DFT results

Within GGA-PBE, RbLiIr4B4 in P4/mmm is found to have a calculated band gap of 0.00 eV.